Calculated properties

r2SCAN meta-GGA gives the Ni-Cu-Al compound NiCu3Al [I4mm] a volume of 12 Å3/atom.